Task: estimate the PBEsol result for nitrogen interstitial at an edge dislocation with Burgers vector b = 1/2⟨110⟩ in copper (Fm-3m) (b = 1/2⟨110⟩, ξ ∥ ⟨112⟩, (111) glide plane, defect repeated periodically every 8.7 Å along the line) (remark: the same calculation in r2SCAN missed its lab check).
Answer: segregation energy to the dislocation, sign chosen so that positive means attraction 0.44 eV

Q: What does PBEsol give for the band of the O-H stretch of OH bonded to Si (one mode per cell) at the reacting site after the step O-H* + SiMe3Cl → O-SiMe2Cl* + CH4 on α-cristobalite SiO2(101) with 4.9 single silanols per nm² (1.6 nm² cell) (remark: such values missed their lab check in r2SCAN+rVV10; the product may have lower forms)?
A: The harmonic frequency is 3648 cm-1.

Q: What does harmonic transition-state theory on r2SCAN+rVV10//rev-vdW-DF2 give for the bond-breaking step that turns adsorbed CHCNCH into adsorbed CHCNC plus hydrogen adatom on Al/Ir-terminated IrAl(110) (remark: the same calculation in rev-vdW-DF2 missed its lab check on barriers)?
A: The log10 of the forward rate coefficient in s⁻¹ at 200 °C is 1.3, the log10 of the forward rate coefficient in s⁻¹ at 300 °C is 3.4, the log10 of the forward rate coefficient in s⁻¹ at 400 °C is 4.9 and the log10 of the site-normalized backward rate constant in s⁻¹ at unit coverages, 300 °C is 1.6.

Q: What does PBEsol give for the Σ5 (001) twist grain boundary in CsCl-type RuAl (remark: not checked against measurements; a lower structure may exist)?
A: The specific grain boundary energy is 1.704 J/m².

Q: What does r2SCAN-D4/SMD//B3LYP-D4 with 12 explicit outer waters give for the substitution equilibrium [Ce(H2O)8]³⁺ + Cl⁻ ⇄ [CeCl(H2O)7]²⁺ + H2O in aqueous medium (remark: the same calculation in ωB97M-V/SMD missed its lab check; the method's mean absolute error on like measurements is 1.9 log units; Ce's f orbital was held fixed, which can move it by several kJ/mol)?
A: The binding constant expressed as log10 K at 25 °C is -2.3.

Q: What does r2SCAN+rVV10 give for the polar Pca2₁ phase of ZrO2 with 3.12 cat.% Lu and 3.12 cat.% Ta (unstressed, one Zr30LuTaO64 SQS, +P to −P along the lowest unconstrained path located, 32 f.u. switched) (remark: not checked against measurements)?
A: The polarisation switching barrier is 36.3 meV per formula unit.

Q: What does rev-vdW-DF2 give for WOF2 adsorbed on the Si-terminated (112) surface of tetragonal WSi2 (remark: some starts fell apart, so it may be short-lived)?
A: The shortest W–Si bond length between adsorbate and surface is 2.52 angstrom, the shortest W_ads–W_surf distance is 3.25 angstrom, the shortest O–Si bond length between adsorbate and surface is 1.67 angstrom, the shortest O–W bond length between adsorbate and surface is 2.29 angstrom, the internal W-F bond length of the adsorbate is 1.92 angstrom and the internal W-O bond length of the adsorbate is 2.09 angstrom.

Task: estimate the scalar-relativistic r2SCAN result for an isolated pair of neutral Br and Ru atoms (lowest electronic state found).
Answer: relative energy E_rel of the second-lowest vs. the lowest electronic configuration found at 0.3 Å 0.10 eV, relative energy E_rel of the second-lowest vs. the lowest electronic configuration found at 0.5 Å 0.11 eV, relative energy E_rel of the second-lowest vs. the lowest electronic configuration found at 0.8 Å 0.19 eV, relative energy E_rel of the second-lowest vs. the lowest electronic configuration found at 0.9 Å 0.29 eV, relative energy E_rel of the second-lowest vs. the lowest electronic configuration found at 1 Å 0.12 eV and relative energy E_rel of the second-lowest vs. the lowest electronic configuration found at 1.2 Å 0.27 eV